## Sc6FeAl2 in P-62m
PBEsol results
calculated energy band gap: 0.00 eV